| Formula | Space group | Functional | Volume [Å³ per atom] |
|---|---|---|---|
| MgZn3S3Se | Pm | GGA-PBEsol | 21 |